AgBiO2 [P4mm] was studied in PBE+D3(BJ), where its formation energy from the elements equals -0.60 eV per atom.